## InScAl2N4 (P3m1)
DFT (PBE) results
cell length a: 3.333 Å
lattice parameter c: 10.75 Å
density: 4.333 g/cc
average nearest-neighbor distance ⟨dNN⟩: 1.973 Å
smallest first-neighbour distance of indium: 2.102 Å
longest center-to-vertex distance in the In coordination polyhedron: 2.197 Å